Compound	Symmetry	System	Method	Remark	ΔH_f [eV atom⁻¹]
monoclinic ZrVTe4	P2/m, monoclinic	free-standing 2D crystal, 1 ML	HSE06+D3(BJ)	doubtful: it includes the strain energy of another functional's geometry	-0.55
L12 UIr3	-	-	PET-MAD-S 1.6 (machine-learned potential)	-	-0.74
W2N3	P63/mmc	sheet, 1 layer	HSE06+D3(BJ)	doubtful: it includes the strain energy of another functional's geometry	0.08
monoclinic In2Ga6Se7S	Cm, monoclinic	free-standing 2D crystal, 1 ML	r²SCAN+D3(BJ)	-	-0.63